DFT results

La4Sb3 (space group I-43d), r2SCAN structure by LAK + Boltzmann transport with a constant relaxation time (remark: the same calculation in r2SCAN missed its lab check on Hall coefficients for a constant mean free path; without dispersion, so weakly bound layers or chains may lie too far apart; the mean Hall coefficient's sign depends on the scattering that is assumed) -> ordinary Hall coefficient R0 in the weak-field limit at 295 K (negative for electron-like carriers) 0.506 ×10⁻¹⁰ m³/C
Si3N4 on the polar planes of Al0.25Ga0.75N, Si atom (bonded to 3 N at 1.71 to 1.74 Å and 1 Si at 2.41 Å; 2.0 Å from the defect's centre; 0.7 Å into the amorphous Si3N4 from the interface at the N face (000-1) of Al0.25Ga0.75N) at an N vacancy (charge -1; 1.4 Å into the amorphous Si3N4 from the interface at the N face (000-1) of Al0.25Ga0.75N) in a stack by PBEsol ΔSCF on HSE06 geometries (remark: atoms' shifts narrowly missed their lab check; one small model of the interface; the frozen core made Si's shifts 12% too large in test molecules) -> ΔBE(Si 2p) vs. the interior mean of defect-free amorphous Si3N4 -1.27 eV, Si 2p ΔBE (initial-state part, ref. mean BE inside a-Si3N4 without the defect) -0.97 eV, Si 2p final-state shift, referenced to the mean peak position in the interior of the pristine amorphous Si3N4 -0.30 eV
cubic yttrium oxide (space group Ia-3, cubic), fluorine–fluorine defect pair (F_O–F_O), lowest-energy configuration for each charge state by r²SCAN (remark: the pair may not be bound; not checked against measurements) -> ΔV_rel (q = +2, EF = EV) 2.8 Å^3, defect relaxation volume in charge state +2 at EF = E_CBM 11.5 Å^3, biaxial strain coefficient of the defect formation energy ((001) plane, tensile positive), lowest value over all orientations, charge state +2, Fermi energy at the valence-band edge -35 meV/%, (dE_f/dε_∥)_max over orientations, (001) biaxial strain, tension positive, q = +2, EF = E_VBM -18 meV/%, strain derivative of the defect formation energy for uniaxial stress along [110] (tensile strain positive), charge state +2, EF at the VBM, minimum over defect orientations -18 meV/%, max. dE_f/dε over orientations (uniaxial stress ∥ [110], tensile ε > 0, q = +2, EF = E_VBM) -1 meV/%
the reaction Ru(CH3)Cl(CO)3* + H* → RuCl(CO)3* + CH4* on Ru(0001) by RPBE//rev-vdW-DF2 (remark: a much lower path may exist) -> activation energy Ea (reference: reactants adsorbed separately) 1.10 eV
amorphous SiO2 surface with 4.1 OH groups per nm², band of the O-H stretch of hydrogen-bonded OH bonded to Si (the 2nd highest in wavenumber of 3 such; one mode per cell) at the reacting site before the step O-H* + HfCl4 → O-HfCl3* + HCl, in-plane cell area of 1.5 nm² by r2SCAN+rVV10 (remark: such values missed their lab check in r2SCAN+rVV10; one small patch, and a learned potential made the glass; rough for a hydrogen-bonded group) -> Morse-estimated fundamental ν01 3393 cm-1
4H-silicon carbide, substitutional indium on the carbon site, Wyckoff site 2b, coordination number 4 with Si ligands, mean distance 1.88 Å, optimal growth conditions for this dopant, elemental-referenced chemical potentials 0 eV (In) and -0.59 eV (C) by r2SCAN with HSE06 band edges (remark: not converged with the cell's size; an unsure finite-size correction; not checked against measurements) -> defect formation energy at the valence band maximum (q = +4) 5.52 eV, defect formation energy at the valence band maximum (q = +3) 5.81 eV
OH-terminated amorphous HfO2 (6.7 OH nm⁻²), reaction O-H* + WF6 → O-WF5* + HF, at a gas pressure of 10 Pa, in a 1.19 nm² simulation cell by transition-state theory on ωB97M-V//r2SCAN+rVV10 (remark: r2SCAN+rVV10 missed its lab check on sticking probabilities; a higher saddle may lie on the way; a lower path may exist; includes a rearrangement of the surface; one patch of a glass that a learned potential made) -> lg(r_net / s⁻¹) per site, competing pathways excluded, T = 150 °C -1.6, lg(r_net / s⁻¹) per site, competing pathways excluded, T = 250 °C 1.2, lg(r_net / s⁻¹) per site, competing pathways excluded, T = 350 °C 3.0, lg(r_net / s⁻¹) per site, competing pathways excluded, T = 450 °C 3.9
aqueous conversion of [Zn(CH3S)(H2O)4]⁺ (distorted trigonal bipyramidal, singlet, ligand bound by 1 thiol S) to [Zn(CH3S)(H2O)5]⁺ (octahedral, singlet, ligand bound by 1 thiol S), balanced by liquid water; ligand, in any protonation state: methanethiolate by r2SCAN-D4/SMD//B3LYP-D4 with no outer waters (remark: not checked against measurements) -> standard ΔG at 25 °C 5.8 kJ/mol
clean Cu(100), surface Cu atom (bonded to 8 Cu, and to N of the adsorbate; 0.1 Å above the adsorbate-free surface's top heavy atom) beside intact adsorbed pyridine, adsorption density 0.99 nm⁻² by r2SCAN on r2SCAN+rVV10 geometries -> ground-state Bader charge of Cu 0.20 e, net Bader charge of the core-ionized copper atom, core-hole charge included 0.68 e
gas-phase dissociative electron attachment e⁻ + Mo(O)Me → MoMe⁻ + O by PBE0-D3(BJ)//ωB97X-D3(BJ) (remark: not checked against measurements) -> thermodynamic threshold energy at 0 K 5.44 eV
initially bare Si(100), with buckled dimers (p(2×2)), after adsorbing 1.7 Br per nm², reaction 1/2 Br2(g) → Br(surface), 1.18 nm² cell by HSE06//r2SCAN+rVV10 (remark: r2SCAN+rVV10 missed its lab check on metals) -> avg. reaction energy, zero to current coverage -2.30 eV
gas-phase reaction Mg(dmp)2 → Mg(dmp) + dmp, dmp: 3-dimethylaminopropyl by PBE0-D3(BJ) (remark: not checked against measurements) -> BDE at 298 K 303.5 kJ/mol, ΔS_rxn at 298 K and 1 bar 222 J/(mol K)
a-GaZnO (Ga:Zn = 2:1), Zn atom (bonded to 6 O at 2.05 to 2.33 Å), undefected host, quenched structure no. 1 by r²SCAN (remark: such values missed their lab check; a learned potential made the glass) -> ⁶⁷Zn quadrupole coupling constant (C_Q) -18.7 MHz, η (EFG) 0.77
BiPtSe (space group P213), r2SCAN structure by PBEsol + Boltzmann transport with a constant relaxation time (remark: the same calculation in r2SCAN missed its lab check on Hall coefficients for a constant mean free path; the mean Hall coefficient's sign depends on the scattering that is assumed) -> ordinary Hall coefficient R0 in the weak-field limit at 295 K (negative for electron-like carriers) -3.72 ×10⁻¹⁰ m³/C
β-silicon nitride, aluminum–silicon defect pair (Al_Si–Si_N), charge +2, C1 symmetry, local vibrational mode: the highest of 3, mostly of atoms other than the defect's Al, in a phonon gap by r²SCAN (remark: its lab check passed, but had no case like this) -> harmonic wavenumber ν̃ 816 cm-1, ν̃_harm (¹⁴N → ¹⁵N at an N 2.06 Å from the defect Al) 804 cm-1
gas-phase reaction BF3(SMe2) → BF3 + Me2S by a collision-limit estimate on ωB97M(2)//PBE0-D3(BJ) (remark: not checked against measurements; at the collision or kT/h limit) -> upper-bound log10 k(p→∞) at 200 °C, with k in s⁻¹ 13.0